At the PBEsol level, Ag4 Ca1 Mg1 (Cmmm) shows an electron-phonon resistivity at 300 K of 7.9 μΩ·cm. At the PBEsol level, rammelsbergite (NiAs2) shows an electron-phonon resistivity at 300 K of 16.0 μΩ·cm. According to PBEsol, B2 Co2 La1 Ni1 (Cmmm) has an electron-phonon resistivity at 300 K of 16.1 μΩ·cm. At the r2SCAN level, Os2 Si2 Th1 (I4/mmm) shows an electron-phonon resistivity at 300 K of 22.5 μΩ·cm. At the r2SCAN level, B2 Co2 Th1 (I4/mmm) shows an electron-phonon resistivity at 300 K of 13.1 μΩ·cm. According to r2SCAN, PaGe (Fm-3m) has an electron-phonon resistivity at 300 K of 18.9 μΩ·cm. According to PBEsol, Sr3Ga2Si2 (Immm) has an electron-phonon resistivity at 300 K of 51.0 μΩ·cm. According to r2SCAN, In2 Mg3 Na1 (P4/mmm) has an electron-phonon resistivity at 300 K of 10.0 μΩ·cm. According to PBEsol, ThCr2Si2-type ScCo2Si2 has an electron-phonon resistivity at 300 K of 16.4 μΩ·cm. According to PBEsol, La2 Sb1 Sn1 Te2 (P-4m2) has an electron-phonon resistivity at 300 K of 51.2 μΩ·cm. According to r2SCAN, Al4 Li1 Ti3 (P4/mmm) has an electron-phonon resistivity at 300 K of 21.6 μΩ·cm. At the PBEsol level, B2 Th1 (P6/mmm) shows an electron-phonon resistivity at 300 K of 11.8 μΩ·cm. According to r2SCAN, Li2PtH3 (Immm) has an electron-phonon resistivity at 300 K of 8.3 μΩ·cm. According to r2SCAN, Lu3As2Te (P-3m1) has an electron-phonon resistivity at 300 K of 18.5 μΩ·cm. At the r2SCAN level, Al1 La2 Si3 (Imm2) shows an electron-phonon resistivity at 300 K of 22.5 μΩ·cm. According to r2SCAN, LiPd2Ag2 (R-3m) has an electron-phonon resistivity at 300 K of 3.8 μΩ·cm. According to r2SCAN, CsCl-type TiTc has an electron-phonon resistivity at 300 K of 8.1 μΩ·cm. According to r2SCAN, LiPdH2 (R-3m) has an electron-phonon resistivity at 300 K of 3.2 μΩ·cm. At the PBEsol level, AlB2-type LuB2 shows an electron-phonon resistivity at 300 K of 9.4 μΩ·cm. At the r2SCAN level, Ag2 Sc1 (I4/mmm) shows an electron-phonon resistivity at 300 K of 9.2 μΩ·cm. At the PBEsol level, Au1 Pt1 Th1 (I4/mmm) shows an electron-phonon resistivity at 300 K of 16.1 μΩ·cm. According to PBEsol, As1 O1 Ru1 Y1 (P4/nmm) has an electron-phonon resistivity at 300 K of 28.1 μΩ·cm. At the PBEsol level, B1 Cl1 Zr2 (P63/mmc) shows an electron-phonon resistivity at 300 K of 23.0 μΩ·cm. According to r2SCAN, In3 Na1 (Pm-3m) has an electron-phonon resistivity at 300 K of 11.8 μΩ·cm.